[r2SCAN meta-GGA] tetragonal PrRh2B2C in I4/mmm, No. 139: mean interband ε2 from 800 to 2500 nm = 22
[r2SCAN meta-GGA] cubic CaLaZnSn in F-43m, No. 216, 119Sn Mössbauer effect: isomer shift against CaSnO3 or SnO2 (Sn) = 2.00 mm/s, quadrupole splitting (Sn) = 0.00 mm/s
[r2SCAN meta-GGA] tetragonal BiPd2O4 in I4_1/a, No. 88: formation energy = -0.86 eV/atom
[r2SCAN meta-GGA] Mn2VGa in Fm-3m: elastic constant (C11) = 146 GPa, elastic constant (C12) = 82.4 GPa, elastic constant (C44) = 110 GPa
[r2SCAN meta-GGA] RbSiH3 in P21/m: field gradient Vzz (Rb) = -1.56 ×10²¹ V/m², field gradient's asymmetry (Rb) = 0.10, quadrupole coupling size (Rb) = 5.05 MHz, highest NQR line (Rb) = 2.53 MHz, field gradient Vzz (Si) = -6.31 ×10²¹ V/m², field gradient's asymmetry (Si) = 0.08
[HSE06 hybrid DFT] tetragonal CsSb4F13 in I-4, No. 82: calculated least direct gap = 6.31 eV, calculated band gap with spin-orbit coupling = 6.00 eV, calculated least direct gap with spin-orbit coupling = 6.27 eV
[r²SCAN shifted to the HSE06 gap] orthorhombic KB3N2H12 in Cmcm, No. 63: refractive index at long wavelengths = 1.51, electronic permittivity = 2.27, refractive index at 589 nm = 1.52, birefringence at long wavelengths = 0.003, birefringence at 589 nm = 0.003, Abbe number = 55
[r2SCAN meta-GGA] ScHfRu2 in P4/mmm: field gradient Vzz (Sc) = -0.16 ×10²¹ V/m², field gradient's asymmetry (Sc) = 0.00, quadrupole coupling size (Sc) = 0.829 MHz, highest NQR line (Sc) = 0.178 MHz, field gradient Vzz (Hf) = 2.27 ×10²¹ V/m², field gradient's asymmetry (Hf) = 0.00
[r2SCAN meta-GGA] KCl2F8 in I422: volume = 17.9 Å³/atom
[HSE06 hybrid DFT] cubic Cs2SrMgI6 in Fm-3m, No. 225: calculated band gap = 4.01 eV
[r2SCAN meta-GGA] monoclinic LaAg3Si2 in C2/m, No. 12: absorption of a small sphere in water (400 to 700 nm) = 17 μm²/μm³, absorption of a small sphere in water (700 to 1350 nm) = 7.1 μm²/μm³
[r2SCAN meta-GGA] hexagonal LaRh6Bi4 in P-6m2, No. 187: formation energy = -0.27 eV/atom
[r2SCAN meta-GGA] Y2BiTeO8 in Cmmm: interband ε2 (3 eV) = 0.75, interband ε2 (5 eV) = 2.8
[r2SCAN meta-GGA] tetragonal Hf8Rh3Ag in P4/mmm, No. 123 (remark: metallic, and in good metals electrons carry most of the heat): bulk over shear modulus = 2.36, longitudinal sound speed = 4.12 km/s, transverse sound speed = 2.14 km/s, mean sound speed = 2.40 km/s, Debye temperature = 267 K, minimum lattice thermal conductivity = 0.66 W/(m K)
[r2SCAN meta-GGA] triclinic Ag2Zn6Ga3 in P-1, No. 2: resistivity times mean free path along worst axis = 15.8 ×10⁻¹⁶ Ω m²
[r2SCAN meta-GGA] tetragonal Sc2TiRh5B2 in P4/mbm, No. 127: colour CIELAB (L*) = 73, colour CIELAB (a*) = 1, colour CIELAB (b*) = -2, colour CIELAB (C*) = 2
[r2SCAN meta-GGA] cubic ordered Ga0.125Al0.875 in Fm-3m, No. 225: field gradient Vzz (Ga) = 0.00 ×10²¹ V/m²
[r2SCAN meta-GGA] orthorhombic Cu3Au5 in Cmmm, No. 65: states at Fermi level with spin-orbit coupling = 0.29 per eV per atom
[r2SCAN meta-GGA] orthorhombic Lu2Au in Pnma, No. 62: states at the Fermi level = 0.53 per eV per atom
[r2SCAN meta-GGA] orthorhombic La2EuPt3Pb3 in Amm2, No. 38: formation energy = -0.96 eV/atom
[r2SCAN meta-GGA] NbRuPt2 in P4/mmm: calculated band gap with spin-orbit coupling = 0.00 eV
[r2SCAN meta-GGA] monoclinic calcium tellurate in P2/c, No. 13: distance to the next valence band = 0.02 eV
[r2SCAN meta-GGA] trigonal YPtCrO6 in P-31c, No. 163: volume = 11.9 Å³/atom
[r²SCAN+rVV10] monoclinic LiUI4Cl2 in C2, No. 5: energy above hull = 28 meV/atom, cohesive energy = 3.36 eV/atom, density = 4.70 g/cm³, formation energy with spin-orbit coupling = -1.369 eV/atom